ordered Hf₁.₅Ti₀.₅TaN₃ (P3m1) was studied in hybrid DFT (HSE06) (remark: doubtful: it includes the strain energy of another functional's geometry), where its E_f equals -1.61 eV atom⁻¹. Bi₃In₄Ni₅ (P3m1) was studied in PET-OMat-S (machine-learned potential), where its E_f equals 0.08 eV atom⁻¹. Within r2SCAN+SOC, C₄MoNbSi₂ (P3m1) is found to have an E_f of 0.15 eV atom⁻¹. Within hybrid DFT (HSE06), AgPdPt₄Si₂ (Cm) is found to have an E_f of -0.54 eV atom⁻¹.